Calculated properties

Ta2Ir2GaSb (space group I-42d) by r2SCAN → B/G 2.44, longitudinal sound velocity 4.77 km s⁻¹, transverse sound velocity 2.45 km s⁻¹, Debye velocity 2.75 km s⁻¹, Debye temperature 307 K, theoretical minimum κL 0.76 W/(m·K)
BaCu4Al8 (space group I4/mmm) by r2SCAN (remark: metallic, and in good metals electrons carry most of the heat) → B/G 1.45, longitudinal sound velocity 6.11 km s⁻¹, transverse sound velocity 3.66 km s⁻¹, Debye velocity 4.05 km s⁻¹, Debye temperature 479 K, theoretical minimum κL 1.2 W/(m·K)